First-principles data

amorphous InGaZnO4, O atom (bonded to 2 In and 1 Ga at 1.83 to 2.10 Å), non-defective cell, melt-quench realization 6; r²SCAN with semicore states (remark: such values missed their lab check; a learned potential made the glass); ¹⁷O quadrupolar coupling constant C_Q: 3.96 MHz